## V_O with added N near the a-SiO2/a-InGaZnO4 interface, 3.3 Å into the amorphous InGaZnO4 from interface 1
HSE results
remark: one site in one model; the passivant doesn't stay bonded at the defect
intrinsic atomic orbital (IAO) charge of the N atom (charge state +4): 0.13 e